AsSe₂S₃F (space group P1) by rVV10 (remark: doubtful: the cell and its end members may not have kept one structure) => E_mix (ref. AsS₅F and AsSe₅F, both P1) 14.89 meV atom⁻¹